We ran ωB97X-D3(BJ) on gaseous SiFI3⁺ (doublet, cation of: fluorotriiodosilane) and found that its largest I-Si-I angle is 118 degrees.